Computed values

RhTiAs (Pnma), (210) surface plane by the study of adsorption in HSE06 (starting from r2SCAN's structures) → adsorption energy of H by HSE06 -0.73 eV, adsorption energy of CO by HSE06 -1.828 eV, adsorption energy of H less that of CO by HSE06 1.09 eV
HgBe₁₅Ge₁₆P₃₂ (P4̄) by hybrid DFT (HSE06) → volume 18 Å³ per atom
GaV₅C₂ (Immm) by DFT (r2SCAN) → density 6.39 g/cm³, energy above competing phases 43 meV/atom, cohesive energy 5.64 eV/atom, states at Fermi level 0.39 per eV per atom
Th2S3-type titanium sesquioxide by G0W0 from r2SCAN → calculated least direct gap by G0W0 with spin-orbit coupling 0.64 eV, calculated excess of the least direct gap over the band gap by G0W0 with spin-orbit coupling 0.09 eV